Calculated properties

* InSc2Ni in P4/mmm: MACE-MPA-0 (machine-learned potential) (remark: without LO-TO splitting) highest-frequency Γ mode without LO–TO splitting 207 cm^-1
* Bi2GdO4Cl in P4/mmm, (001) biaxial strain, ε = -3%: DFT (PBEsol) (remark: without LO-TO splitting) highest-frequency Γ mode without LO–TO splitting 554 cm^-1
* V2CrCN2 in I4/mmm: PET-OMat-S (machine-learned potential) (remark: not the ground state; without LO-TO splitting) highest-frequency Γ mode without LO–TO splitting 725 cm^-1
* C14H12F12I2N2 in P-1, at 4 GPa: rVV10 (remark: without LO-TO splitting) highest-frequency Γ mode without LO–TO splitting 3104 cm^-1
* C3H6N8O in P2_1/c, at 2 GPa: PET-OMat-S+D3(BJ) (machine-learned potential) (remark: without LO-TO splitting) highest-frequency Γ mode without LO–TO splitting 3327 cm^-1
* C2H2N2S2 in Pbca: r2SCAN+D3(BJ) (remark: without LO-TO splitting) highest-frequency Γ mode without LO–TO splitting 3191 cm^-1
* Al2Ir2FeMnTa2 in P-4m2: DFT (PBEsol) (remark: without LO-TO splitting) highest-frequency Γ mode without LO–TO splitting 348 cm^-1
* MoNb in Pm-3m: PET-OMAD-S (machine-learned potential) (remark: without LO-TO splitting) highest-frequency Γ mode without LO–TO splitting 246 cm^-1
* cubic LaAlO3 in Pm-3m: PET-OMat-S (machine-learned potential) (remark: without LO-TO splitting) highest-frequency Γ mode without LO–TO splitting 645 cm^-1
* Co5Ti in Cm: EAM (force field) (remark: without LO-TO splitting) highest-frequency Γ mode without LO–TO splitting 346 cm^-1
* Al7NiRh2Ru4 in C2/m: DFT (PBEsol) (remark: without LO-TO splitting) highest-frequency Γ mode without LO–TO splitting 377 cm^-1
* SrCuSb in P4/nmm: DFT-LDA (remark: doubtful: differences from other cells or methods may come from unequal k-meshes, smearings or other settings; without LO-TO splitting) highest-frequency Γ mode without LO–TO splitting 173 cm^-1
* Sn3Ca4O10 in I4/mmm: SevenNet-0 (machine-learned potential) (remark: without LO-TO splitting) highest-frequency Γ mode without LO–TO splitting 755 cm^-1
* ordered Sn0.8Ge0.2Te in I4: PET-OMAD-S (machine-learned potential) (remark: without LO-TO splitting) highest-frequency Γ mode without LO–TO splitting 116 cm^-1
* YZnIn in P-6m2: PET-MAD-S 1.6 (machine-learned potential) (remark: without LO-TO splitting) highest-frequency Γ mode without LO–TO splitting 194 cm^-1
* Co2NiRuAl4 in Pmm2: MACE-MPA-0 (machine-learned potential) (remark: without LO-TO splitting) highest-frequency Γ mode without LO–TO splitting 374 cm^-1
* Sn3Si2GeN8 in Cm, at 10 GPa: r2SCAN+D3(BJ) (remark: without LO-TO splitting) highest-frequency Γ mode without LO–TO splitting 951 cm^-1
* Pd8MoV in P4/m: SevenNet-0 (machine-learned potential) (remark: without LO-TO splitting) highest-frequency Γ mode without LO–TO splitting 186 cm^-1
* PdFe2B2 in P4/mbm: r2SCAN meta-GGA (remark: doubtful; without LO-TO splitting) highest-frequency Γ mode without LO–TO splitting 692 cm^-1
* LiIr4Ca2Si3 in P-4m2: DFT (PBEsol) (remark: without LO-TO splitting) highest-frequency Γ mode without LO–TO splitting 465 cm^-1
* Tl4HClBr2 in P2/m: DFT (PBEsol) (remark: without LO-TO splitting) highest-frequency Γ mode without LO–TO splitting 435 cm^-1
* La4CSeS in Imma: PET-MAD-S 1.6 (machine-learned potential) (remark: without LO-TO splitting) highest-frequency Γ mode without LO–TO splitting 305 cm^-1
* V3WTi2C6 in P-3m1: PET-OMAD-S (machine-learned potential) (remark: without LO-TO splitting) highest-frequency Γ mode without LO–TO splitting 718 cm^-1
* FeCaBaN2 in C2/m: PET-OMat-S (machine-learned potential) (remark: without LO-TO splitting) highest-frequency Γ mode without LO–TO splitting 629 cm^-1